Calculated properties

With DFT (r2SCAN), we obtain for the (40-1) surface of Li4Sc3Zr7Ir8Cu3Sn6Sb4 (#8) (remark: may be polar) a surface energy σ of 1.67 J/m².

With r²SCAN+rVV10, we obtain for the (100) surface of SnNb2SeS4 (#14) a surface energy σ of 0.20 J/m².

With r²SCAN+rVV10, we obtain for the (01-18) surface of Mg5TeSe4 (R3m) a surface energy σ of 0.70 J/m².

With DFT (r2SCAN), we obtain for the (331) surface of Ta6Co8Be15 (#225) (ISPIN = 1) a surface energy σ of 3.04 J/m².

Calculations on the (0001) surface of TeS2 (#164) with r²SCAN+rVV10 yield a surface energy σ of 0.16 J/m².

With DFT (r2SCAN), we obtain for the (411) surface of Si27As4 (#217) (remark: may be polar) a surface energy σ of 1.43 J/m².

Calculations on the (011) surface of GeSe2 (#24) with r²SCAN+rVV10 yield a surface energy σ of 0.26 J/m².

Calculations on the (132) surface of ordered NaIn0.4Ga0.6O2 (#2) with r²SCAN+rVV10 yield a surface energy σ of 0.88 J/m².

Calculations on the (221) surface of LiIrAl2 (#225) with DFT (r2SCAN) yield a surface energy σ of 1.46 J/m².

With DFT (r2SCAN), we obtain for the (100) surface of ZnH(OH) (#198) a surface energy σ of 0.17 J/m².

With DFT (PBEsol), we obtain for the (110) surface of TaGa2Si (#65) (remark: perhaps lowered by a distortion) a surface energy σ of 0.70 J/m².

Calculations on the (100) surface of Sr15Be(O2)16 (Cm) with DFT (r2SCAN) yield a surface energy σ of 0.40 J/m².

With r²SCAN+rVV10, we obtain for the (010) surface of KZr16Ge16Sb8Te8 (#65) a surface energy σ of 0.17 J/m².

Calculations on the (20-23) surface of Nb2Co3Ge (P63/mmc) with DFT (r2SCAN) yield a surface energy σ of 2.54 J/m².

With DFT (LDA), we obtain for the (301) surface of Sc4NbGe3 (#140) a surface energy σ of 1.80 J/m².

Calculations on the (021) surface of Ca3IrN (Cmcm) with DFT (r2SCAN) (remark: perhaps lowered by a distortion) yield a surface energy σ of 0.76 J/m².

Calculations on the (10-17) surface of dolomite-type CaSn(BO3)2 with r²SCAN+rVV10 yield a surface energy σ of 1.22 J/m².

With DFT (r2SCAN), we obtain for the (10-12) surface of ThRu2P2 (#154) a surface energy σ of 1.74 J/m².

With r²SCAN+rVV10, we obtain for the (110) surface of In2TeS4 (#87) a surface energy σ of 0.39 J/m².

With r²SCAN+rVV10, we obtain for the (301) surface of Pd2Pt5Bi (#139) a surface energy σ of 1.71 J/m².

Calculations on the (001) surface of Hf2Zr4SiBr12 (#2) with r²SCAN+rVV10 yield a surface energy σ of 0.23 J/m².

With DFT (r2SCAN), we obtain for the (11-20) surface of Mg3ZnO4 (P63mc) a surface energy σ of 1.43 J/m².

Calculations on the (110) surface of Li4MgZn3N4 (P-43m) with DFT (r2SCAN) yield a surface energy σ of 1.26 J/m².

Calculations on the (101) surface of BeCdSn2P4 (#82) with DFT (r2SCAN) (remark: may be polar) yield a surface energy σ of 0.90 J/m².

With r²SCAN+rVV10, we obtain for the (10-14) surface of AgIn(CO3)2 (#148) a surface energy σ of 0.67 J/m².

With DFT (r2SCAN), we obtain for the (10-14) surface of HfAl8C7 (#166) a surface energy σ of 1.67 J/m².

Calculations on the (13-1) surface of Ba4As2Te (#9) with r²SCAN+rVV10 (remark: may be polar) yield a surface energy σ of 0.66 J/m².

Calculations on the (112) surface of HgIn2SnS6 (#141) with DFT (r2SCAN) yield a surface energy σ of 0.34 J/m².

With DFT (r2SCAN), we obtain for the (110) surface of CuHg8Cd7O16 (#12) a surface energy σ of 0.89 J/m².

With DFT (r2SCAN), we obtain for the (110) surface of Ti3O3N2 (#63) a surface energy σ of 0.94 J/m².

With r²SCAN+rVV10, we obtain for the (100) surface of Sb2SiSe4 (#84) a surface energy σ of 0.23 J/m².

With r²SCAN+rVV10, we obtain for the (10-1) surface of Y4Mg4ON2Se5BrF (P-1) a surface energy σ of 0.86 J/m².